crystal  symmetry  theory  intraband plasma frequency [eV]  Fermi velocity v_F (rms) [×10⁵ m/s]  product of resistivity and mean free path [×10⁻¹⁶ Ω m²]  lowest Drude plasma frequency [eV]  maximum Drude plasma frequency [eV]  ρ_0λ along the best axis [×10⁻¹⁶ Ω m²]
GaHfInSc  P4mm  r²SCAN  4.29  4.52  13.4  3.04  4.79  11.2